compound & case & functional & remark & ⁷¹Ga NMR quadrupolar coupling parameter C_Q [MHz] & quadrupolar asymmetry parameter ηQ \\
\hline
glassy InGaZnO4 & Ga atom (bonded to 4 O; 2.60 Å from the defect) at an O vacancy holding one H (charge +1; as H on metal; the missing O was bonded to 1 In, 1 Ga and 1 Zn; nearest metals Zn at 1.9 Å, Ga at 2.0 Å, In at 2.2 Å, Ga at 2.6 Å and Ga at 2.9 Å) & DFT (r2SCAN) & such values missed their lab check; a learned potential made the glass; the sign means little, as η is near 1 & -14.9 & 0.96 \\